cubic rocksalt (B1) GaN with 25% indium substitution on the cation sublattice, 0 GPa, Ga36In12N48 quasirandom supercell, single configuration / LDA (remark: not checked against measurements) / a lattice parameter 4.352 Å
Si28B6P4O75 model of BPSG with three B and two P for every 14 Si, reaction P-O + H2O → P-OH + H-O of one molecule with one P-O bond, at one 1.58 Å bond picked for a low product, with the attacked P bonded to 4 O, and the leaving O to 1 P and 1 Si at an angle of 122° to the bond, at the transition state / r2SCAN+rVV10 (remark: the glass is a bond-switching model; other bonds change too) / imaginary frequency ν‡ with the rest of the glass network frozen 964 cm⁻¹ / distance between the attacked P and the leaving O 1.82 Å / distance of the molecule's oxygen atom from the attacked phosphorus atom 1.75 Å / distance between the O of the molecule and the transferred H 1.14 Å / internuclear distance r from the migrating H to the leaving-group O 1.33 Å
the fourth transition state in the aqueous cleavage of the Si-N bond of Si(NH2)3-N(SiH3)2 (a cluster model of silicon nitride) by acetic acid, 3 further explicit waters, etchant at 1 mol/L, associative path; at this point: Si-N breaks / B3LYP-D4/C-PCM / length of the Si–N bond to the leaving group 2.851 Å / absolute value of the imaginary frequency 104 cm⁻¹
an isolated pair of neutral Ar and K atoms, lowest electronic state found, head-on collision, by centre-of-mass energy / scalar-relativistic ωB97M-V (remark: not checked against measurements) / r_min at 1 eV 2.391 Å / r_min at 3 eV 2.078 Å / r_min at 10 eV 1.725 Å / r_min at 30 eV 1.376 Å / r_min at 100 eV 0.990 Å / r_min at 300 eV 0.725 Å